DFT results

a-InGaZnO4 (low density, 5.53 g/cc), Zn atom (bonded to 4 O and 1 H; to 3 O without the defect; 1.74 Å from the defect) at an O vacancy holding two H (charge +2; as one H on metal and a hydroxyl; the missing O was bonded to 1 Ga and 2 Zn; nearest metals Ga at 2.1 Å, Zn at 2.2 Å, Zn at 2.5 Å, Zn at 3.3 Å and Ga at 3.9 Å) / DFT-r2SCAN (remark: such values missed their lab check; a learned potential made the glass) / zinc-67 quadrupolar coupling C_Q: 27.5 MHz / electric field gradient asymmetry parameter: 0.41